PBEsol ΔSCF on r2SCAN geometries predicts that a N–Sb defect pair (N_i–Sb_Si) in c-Si (charge 0, atom: Sb with 4 Si at 2.54 to 2.78 Å, part of the defect) (remark: such values missed their lab check, which had only other elements; one k-point can split like atoms by about 0.3 eV) has a Sb 3d core-level binding energy shift relative to substitutional Sb on the Si site in charge state +1 of -0.86 eV.